Q: What does PET-OMat-S (machine-learned potential) give for AuPSr$_{2}$ (Fm-3m, #225)?
A: The longitudinal wave speed c$_{L}$ in a polycrystal is 3.448 km/s, the transverse elastic wave velocity in the polycrystal is 1.912 km/s and the Debye characteristic temperature from elastic data is 211.1 K.

Task: estimate the PBEsol result for Cu$_{4}$GeSiTe$_{6}$ (Cm, #8).
Answer: longitudinal wave speed c$_{L}$ in a polycrystal 3.916 km/s, transverse elastic wave velocity in the polycrystal 2.007 km/s and Debye characteristic temperature from elastic data 226.6 K

Q: What does vdW-DF3-opt1 give for AsBeCs (P-6m2, #187)?
A: The longitudinal wave speed c$_{L}$ in a polycrystal is 4.106 km/s, the transverse elastic wave velocity in the polycrystal is 2.478 km/s and the Debye characteristic temperature from elastic data is 276.8 K.

Task: estimate the PBEsol result for Ir$_{10}$NiPt (I4/mmm, #139).
Answer: longitudinal wave speed c$_{L}$ in a polycrystal 5.412 km/s, transverse elastic wave velocity in the polycrystal 3.081 km/s and Debye characteristic temperature from elastic data 424.3 K

Task: estimate the PET-OMAD-S (machine-learned potential) result for C$_{4}$Hf$_{3}$Nb (Pm-3m, #221).
Answer: longitudinal wave speed c$_{L}$ in a polycrystal 6.292 km/s, transverse elastic wave velocity in the polycrystal 3.735 km/s and Debye characteristic temperature from elastic data 539.6 K

Task: estimate the PBEsol result for Ca$_{8}$GeP$_{2}$Sn (I4/mmm, #139).
Answer: longitudinal wave speed c$_{L}$ in a polycrystal 5.134 km/s, transverse elastic wave velocity in the polycrystal 2.936 km/s and Debye characteristic temperature from elastic data 316.7 K

Q: What does PET-OMat-S (machine-learned potential) give for Ag$_{2}$LaY (Fm-3m, #225)?
A: The longitudinal wave speed c$_{L}$ in a polycrystal is 3.313 km/s, the transverse elastic wave velocity in the polycrystal is 1.488 km/s and the Debye characteristic temperature from elastic data is 168.1 K.

Q: What does PBEsol give for Nb3MoW2Ru3Ni3 (P-1)?
A: The longitudinal wave speed c$_{L}$ in a polycrystal is 5.760 km/s, the transverse elastic wave velocity in the polycrystal is 2.891 km/s and the Debye characteristic temperature from elastic data is 399.8 K.

Task: estimate the SevenNet-0 (machine-learned potential) result for AgCuMgZr (F-43m, #216).
Answer: longitudinal wave speed c$_{L}$ in a polycrystal 4.275 km/s, transverse elastic wave velocity in the polycrystal 1.909 km/s and Debye characteristic temperature from elastic data 245.0 K

Q: What does MACE-MPA-0 (machine-learned potential) give for CsPd2H (Fd-3m)?
A: The longitudinal wave speed c$_{L}$ in a polycrystal is 3.245 km/s, the transverse elastic wave velocity in the polycrystal is 1.423 km/s and the Debye characteristic temperature from elastic data is 178.2 K.

Q: What does PBEsol give for Si$_{4}$Ti$_{3}$Zr (Cm, #8) (remark: doubtful: it relaxed to a cell whose proportions differ from the given one's by over 8%)?
A: The longitudinal wave speed c$_{L}$ in a polycrystal is 7.699 km/s, the transverse elastic wave velocity in the polycrystal is 4.500 km/s and the Debye characteristic temperature from elastic data is 598.8 K.

Task: estimate the SevenNet-0 (machine-learned potential) result for La7Al (Fm-3m).
Answer: longitudinal wave speed c$_{L}$ in a polycrystal 2.415 km/s, transverse elastic wave velocity in the polycrystal 1.057 km/s and Debye characteristic temperature from elastic data 109.9 K

Q: What does PBEsol give for Ta$_{10}$VZr (C2/m, #12)?
A: The longitudinal wave speed c$_{L}$ in a polycrystal is 4.191 km/s, the transverse elastic wave velocity in the polycrystal is 1.960 km/s and the Debye characteristic temperature from elastic data is 252.8 K.

Q: What does BEEF-vdW give for BeCd$_{3}$SeTe$_{3}$ (R3m, #160)?
A: The longitudinal wave speed c$_{L}$ in a polycrystal is 3.381 km/s, the transverse elastic wave velocity in the polycrystal is 1.747 km/s and the Debye characteristic temperature from elastic data is 184.5 K.

Q: What does HISS give for BaSrCaS3 (C2/m)?
A: The longitudinal wave speed c$_{L}$ in a polycrystal is 5.162 km/s, the transverse elastic wave velocity in the polycrystal is 3.011 km/s and the Debye characteristic temperature from elastic data is 328.8 K.

Task: estimate the rVV10 result for AlHf$_{2}$N$_{4}$Y$_{3}$ (Cm, #8).
Answer: longitudinal wave speed c$_{L}$ in a polycrystal 5.051 km/s, transverse elastic wave velocity in the polycrystal 2.673 km/s and Debye characteristic temperature from elastic data 353.8 K

Q: What does PBEsol give for KNaScTe$_{4}$Y (P2/m, #10)?
A: The longitudinal wave speed c$_{L}$ in a polycrystal is 3.492 km/s, the transverse elastic wave velocity in the polycrystal is 1.999 km/s and the Debye characteristic temperature from elastic data is 209.3 K.

Q: What does PBEsol give for Bi$_{2}$In$_{2}$OS$_{5}$ (P1, #1)?
A: The longitudinal wave speed c$_{L}$ in a polycrystal is 3.779 km/s, the transverse elastic wave velocity in the polycrystal is 1.778 km/s and the Debye characteristic temperature from elastic data is 209.8 K.

Task: estimate the PBEsol result for CdO$_{10}$Ti$_{4}$Zn (Amm2, #38).
Answer: longitudinal wave speed c$_{L}$ in a polycrystal 5.450 km/s, transverse elastic wave velocity in the polycrystal 2.171 km/s and Debye characteristic temperature from elastic data 305.5 K

Q: What does PBEsol give for Co3Ag2Sn (C2/m)?
A: The longitudinal wave speed c$_{L}$ in a polycrystal is 4.395 km/s, the transverse elastic wave velocity in the polycrystal is 1.976 km/s and the Debye characteristic temperature from elastic data is 272.8 K.

Task: estimate the PBEsol result for InGa2BAsP3 (Cm).
Answer: longitudinal wave speed c$_{L}$ in a polycrystal 5.651 km/s, transverse elastic wave velocity in the polycrystal 3.204 km/s and Debye characteristic temperature from elastic data 393.9 K

Task: estimate the MACE-MPA-0 (machine-learned potential) result for BMgRh$_{3}$ (Pm-3m, #221).
Answer: longitudinal wave speed c$_{L}$ in a polycrystal 5.794 km/s, transverse elastic wave velocity in the polycrystal 3.135 km/s and Debye characteristic temperature from elastic data 435.0 K

Q: What does PBEsol give for BeCdSe$_{4}$Zn$_{2}$ (P-42m, #111)?
A: The longitudinal wave speed c$_{L}$ in a polycrystal is 4.358 km/s, the transverse elastic wave velocity in the polycrystal is 2.276 km/s and the Debye characteristic temperature from elastic data is 269.9 K.

Q: What does PET-OMat-S (machine-learned potential) give for AgCr4NiS8 (F-43m)?
A: The longitudinal wave speed c$_{L}$ in a polycrystal is 5.234 km/s, the transverse elastic wave velocity in the polycrystal is 2.772 km/s and the Debye characteristic temperature from elastic data is 355.1 K.